Computed values

With a collision-limit estimate on PBE0-D3(BJ), we obtain for the gas-phase reaction GaMe3(NH2Me) → GaMe3 + MeNH2 (remark: not checked against measurements) a log10 of an upper bound on the high-pressure rate constant in s⁻¹ (200 °C) of 9.6, a log10 of an upper bound on the high-pressure rate constant in s⁻¹ (300 °C) of 11.0 and a log10 of an upper bound on the high-pressure rate constant in s⁻¹ (400 °C) of 12.0.
With a collision-limit estimate on r²SCAN-D4//PBE0-D3(BJ), we obtain for the gas-phase reaction TiCpEt3 → TiCpEt2 + Et (remark: not checked against measurements) a log10 of an upper bound on the high-pressure rate constant in s⁻¹ (200 °C) of -2.2, a log10 of an upper bound on the high-pressure rate constant in s⁻¹ (300 °C) of 1.6 and a log10 of an upper bound on the high-pressure rate constant in s⁻¹ (400 °C) of 4.3.
With a collision-limit estimate on r²SCAN-D4//PBE0-D3(BJ), we obtain for the gas-phase reaction TiCl4(PMe3) → TiCl4 + PMe3 (remark: not checked against measurements) a log10 of an upper bound on the high-pressure rate constant in s⁻¹ (200 °C) of 9.6, a log10 of an upper bound on the high-pressure rate constant in s⁻¹ (300 °C) of 11.1 and a log10 of an upper bound on the high-pressure rate constant in s⁻¹ (400 °C) of 12.2.
With a collision-limit estimate on r²SCAN-D4//PBE0-D3(BJ), we obtain for the gas-phase reaction SiMe2(OH)2 → SiMe(OH)2 + Me (remark: not checked against measurements) a log10 of an upper bound on the high-pressure rate constant in s⁻¹ (200 °C) of -21.4, a log10 of an upper bound on the high-pressure rate constant in s⁻¹ (300 °C) of -14.4 and a log10 of an upper bound on the high-pressure rate constant in s⁻¹ (400 °C) of -9.5.